{"compound": "H* + RuCl₂* → HCl* + RuCl* on Ru/Si-terminated CsCl-type RuSi(110)", "method": "harmonic transition-state theory on RPBE//rev-vdW-DF2", "log10 of the forward rate constant in s⁻¹ (200 °C, per site at unit coverages)": -2.3, "log10 of the forward rate constant in s⁻¹ (300 °C, per site at unit coverages)": 0.5, "log10 of the forward rate constant in s⁻¹ (400 °C, per site at unit coverages)": 2.4, "log10 of the backward rate constant in s⁻¹ (300 °C, per site at unit coverages)": 7.5}
{"compound": "reaction Rh(EtCp)(cod)* → Rh(EtCp)* + cod* on Rh(111)", "system": "cod: 1,5-cyclooctadiene", "method": "harmonic transition-state theory on optB88-vdW//rev-vdW-DF2", "remark": "the same calculation in rev-vdW-DF2 missed its lab check on barriers; DFT didn't follow the whole path", "log10 of the forward rate constant in s⁻¹ (200 °C)": -1.1, "log10 of the forward rate constant in s⁻¹ (300 °C)": 1.4, "log10 of the forward rate constant in s⁻¹ (400 °C)": 3.2, "log10 of the backward rate constant in s⁻¹ (300 °C, per site at unit coverages)": -10.3, "log10 of the reaction probability per collision from the gas (300 °C)": -2.0}
{"compound": "CH₃CHC(a) → CH₂CHC(a) + H(a) on the Si-terminated (111) face of TiSi₂, Strukturbericht C54", "method": "harmonic transition-state theory on RPBE//rev-vdW-DF2", "log10 of the forward rate constant in s⁻¹ (200 °C)": 0.0, "log10 of the forward rate constant in s⁻¹ (300 °C)": 2.3, "log10 of the forward rate constant in s⁻¹ (400 °C)": 3.9, "log10 of the backward rate constant in s⁻¹ (300 °C, per site at unit coverages)": 6.4}
{"compound": "loss of one B atom from adsorbed BOH to the W(110) surface, leaving OH* and B*", "method": "harmonic transition-state theory on r2SCAN+rVV10//rev-vdW-DF2", "remark": "the same calculation in rev-vdW-DF2 missed its lab check on barriers", "log10 of the forward rate constant in s⁻¹ (200 °C)": -1.2, "log10 of the forward rate constant in s⁻¹ (300 °C)": 1.1, "log10 of the forward rate constant in s⁻¹ (400 °C)": 2.7, "log10 of the backward rate constant in s⁻¹ (300 °C, per site at unit coverages)": 1.3}
{"compound": "the reaction WI2* → WI* + I* on Si-terminated tetragonal WSi2(112)", "method": "harmonic transition-state theory on rev-vdW-DF2", "remark": "this method missed its lab check on barriers", "log10 of the forward rate constant in s⁻¹ (200 °C)": 9.7, "log10 of the forward rate constant in s⁻¹ (300 °C)": 10.2, "log10 of the forward rate constant in s⁻¹ (400 °C)": 10.5, "log10 of the backward rate constant in s⁻¹ (300 °C, per site at unit coverages)": 9.6}
{"compound": "CH₂CN* + O* → CHCN* + OH* step on the (110) surface of Mo", "method": "harmonic transition-state theory on RPBE//rev-vdW-DF2", "log10 of the forward rate constant in s⁻¹ (200 °C, per site at unit coverages)": -4.0, "log10 of the forward rate constant in s⁻¹ (300 °C, per site at unit coverages)": -1.0, "log10 of the forward rate constant in s⁻¹ (400 °C, per site at unit coverages)": 1.1, "log10 of the backward rate constant in s⁻¹ (300 °C, per site at unit coverages)": 6.7}
{"compound": "the reaction CH3C(C)CH* → CH3CC* + CH* on Si-terminated Mo3Si(110)", "method": "harmonic transition-state theory on rev-vdW-DF2", "remark": "this method missed its lab check on barriers", "log10 of the forward rate constant in s⁻¹ (200 °C)": -2.4, "log10 of the forward rate constant in s⁻¹ (300 °C)": 0.4, "log10 of the forward rate constant in s⁻¹ (400 °C)": 2.4, "log10 of the backward rate constant in s⁻¹ (300 °C, per site at unit coverages)": 8.0}
{"compound": "surface step Ta(CH₃)(ads) → Ta(ads) + CH₃(ads) on Al₃Ta(110) with Al termination", "method": "harmonic transition-state theory on optB88-vdW//rev-vdW-DF2", "remark": "the same calculation in rev-vdW-DF2 missed its lab check on barriers", "log10 of the forward rate constant in s⁻¹ (200 °C)": 2.8, "log10 of the forward rate constant in s⁻¹ (300 °C)": 4.4, "log10 of the forward rate constant in s⁻¹ (400 °C)": 5.6, "log10 of the backward rate constant in s⁻¹ (300 °C, per site at unit coverages)": 8.0}
{"compound": "the reaction CH3C(C)C(C)CH3* → CH3C(C)C(C)CH2* + H* on Ru(0001)", "method": "harmonic transition-state theory on RPBE//rev-vdW-DF2", "log10 of the forward rate constant in s⁻¹ (200 °C)": 3.9, "log10 of the forward rate constant in s⁻¹ (300 °C)": 5.5, "log10 of the forward rate constant in s⁻¹ (400 °C)": 6.6, "log10 of the backward rate constant in s⁻¹ (300 °C, per site at unit coverages)": 6.2}
{"compound": "loss of one F atom from adsorbed ZnF₂ to the Ir(111) surface, leaving ZnF* and F*", "method": "harmonic transition-state theory on optB88-vdW//rev-vdW-DF2", "remark": "the same calculation in rev-vdW-DF2 missed its lab check on barriers", "log10 of the forward rate constant in s⁻¹ (200 °C)": 10.5, "log10 of the forward rate constant in s⁻¹ (300 °C)": 10.8, "log10 of the forward rate constant in s⁻¹ (400 °C)": 11.0, "log10 of the backward rate constant in s⁻¹ (300 °C, per site at unit coverages)": 11.2, "log10 of the reaction probability per collision from the gas (300 °C)": 0.0}
{"compound": "the reaction Mo((CH3)3CNH)((CH3)3CN)(NH3)* → Mo((CH3)3CN)(NH3)* + (CH3)3CNH* on Mo/N-terminated β-Mo2N(001)", "method": "harmonic transition-state theory on rev-vdW-DF2", "remark": "this method missed its lab check on barriers; the program warned about an electronic state", "log10 of the forward rate constant in s⁻¹ (200 °C)": 1.1, "log10 of the forward rate constant in s⁻¹ (300 °C)": 3.2, "log10 of the forward rate constant in s⁻¹ (400 °C)": 4.7, "log10 of the backward rate constant in s⁻¹ (300 °C, per site at unit coverages)": 9.3}
{"compound": "Co(CH₂CHCH₂)(CO)₂* dissociation into Co(CH₂CHCH₂)(CO)* and CO* on the Al/Co-terminated CoAl(110) surface", "method": "harmonic transition-state theory on r2SCAN+rVV10//rev-vdW-DF2", "remark": "the same calculation in rev-vdW-DF2 missed its lab check on barriers; the energy of spin polarization is rev-vdW-DF2's; may be too high, as its change with spin is borrowed; an earlier saddle may be higher; the slab's lower magnetic state isn't used", "log10 of the forward rate constant in s⁻¹ (200 °C)": 9.9, "log10 of the forward rate constant in s⁻¹ (300 °C)": 10.5, "log10 of the forward rate constant in s⁻¹ (400 °C)": 10.9, "log10 of the backward rate constant in s⁻¹ (300 °C, per site at unit coverages)": 8.0}
{"compound": "SiH₃Cl* dissociation to SiH₂Cl* and H* on NiSi(010) with mixed Ni/Si termination (indexed with b < a < c)", "method": "harmonic transition-state theory on rev-vdW-DF2", "remark": "this method missed its lab check on barriers", "log10 of the forward rate constant in s⁻¹ (200 °C)": 12.3, "log10 of the forward rate constant in s⁻¹ (300 °C)": 12.5, "log10 of the forward rate constant in s⁻¹ (400 °C)": 12.6, "log10 of the backward rate constant in s⁻¹ (300 °C, per site at unit coverages)": 7.6, "log10 of the reaction probability per collision from the gas (300 °C)": 0.0}
{"compound": "the reaction SiCl2F* → SiClF* + Cl* on Si-terminated PtSi(011) (axes b < a < c)", "method": "harmonic transition-state theory on optB88-vdW//rev-vdW-DF2", "remark": "the same calculation in rev-vdW-DF2 missed its lab check on barriers", "log10 of the forward rate constant in s⁻¹ (200 °C)": 8.6, "log10 of the forward rate constant in s⁻¹ (300 °C)": 9.3, "log10 of the forward rate constant in s⁻¹ (400 °C)": 9.8, "log10 of the backward rate constant in s⁻¹ (300 °C, per site at unit coverages)": 6.7}
{"compound": "elementary step SiClI₃* + * → SiI₃* + Cl* on tetragonal MoSi₂(112) with Si termination", "method": "harmonic transition-state theory on r2SCAN+rVV10//rev-vdW-DF2", "remark": "the same calculation in rev-vdW-DF2 missed its lab check on barriers; an adsorbate has partly split; the barrier may be far too high, as the path may not begin at the reactant's lowest pose; DFT didn't follow the whole path; an earlier saddle may be higher", "log10 of the forward rate constant in s⁻¹ (200 °C)": 2.0, "log10 of the forward rate constant in s⁻¹ (300 °C)": 3.7, "log10 of the forward rate constant in s⁻¹ (400 °C)": 5.0}
{"compound": "the reaction Ti(cyclo[CCHCHCHCHCH])* → Ti* + cyclo[CCHCHCHCHCH]* on Al-terminated γ-TiAl(110)", "method": "harmonic transition-state theory on rev-vdW-DF2", "remark": "this method missed its lab check on barriers; no saddle was found on the path", "log10 of the forward rate constant in s⁻¹ (200 °C)": -4.7, "log10 of the forward rate constant in s⁻¹ (300 °C)": -1.3, "log10 of the forward rate constant in s⁻¹ (400 °C)": 1.1}